Simulation summary

crystal  space group  case  method  result
ZrTlAg3S4  P-43m, no. 215  +1% biaxial strain in the (001) plane  GGA-PBEsol  hole mass (harmonic mean over directions) 0.755 m_e; energy relative to the unstrained cell 1.101 meV/atom; mean in-plane stress, positive in tension 0.710 GPa
MgLa2Cu3Al4  P-4m2  -  r²SCAN  density 5.020 g/cm³; mean distance to the nearest neighbour 2.675 Å; lattice constant a 4.307 Å; lattice constant c 10.71 Å; mean distance from the Cu site to its first shell of neighbours 2.555 Å
AlGa3P2As2  Fmm2, no. 42  +1.5% biaxial strain in the (100) plane  HSE  calculated band gap 1.84 eV
NiBa3O4  R-3c, no. 167  +1% biaxial strain in the (0001) plane  PET-OMat-S (machine-learned potential)  volume 19.4 Å³/atom
Pd2Co3  P4/mmm, no. 123  -  EAM (force field)  bulk modulus 188 GPa
RuCoFeGe  P3m1, no. 156  P3m1 order with 67% unlike pairs  N12  density of states within about 0.4 eV of the Fermi level 1.001 states/eV per atom; spin polarisation near the Fermi level -47.72 %; largest spin moment on one atom 2.740 μB
Pb3F4Br2  P-3m1, no. 164  -  SevenNet-l3i5 (machine-learned potential)  energy of formation -1.95 eV/atom
Y2RuZnC  P4/mmm  -2% biaxial strain in the (100) plane  HSE  density of states within about 0.2 eV of the Fermi level 0.232 states/eV per atom; energy relative to the unstrained cell 17.89 meV/atom; mean in-plane stress, positive in tension -7.960 GPa
Mo6TaZr  Amm2, no. 38  -  MACE-MPA-0 (machine-learned potential)  energy of formation -0.05 eV/atom
C8H6N2O2Te4  P-1, no. 2  at 4 GPa  r²SCAN  calculated band gap 0.00 eV
MnNi5Ga4  P4/mmm  at 10 GPa  r²SCAN  change in volume -5.108 %
V2PdCu  P4/mmm  +4.5% shear strain between [001] and [110]  SCAN  density of states within about 0.2 eV of the Fermi level 0.813 states/eV per atom; mean Fermi velocity 3.371 10⁵ m/s; energy relative to the unstrained cell 10.46 meV/atom; shear stress 5.516 GPa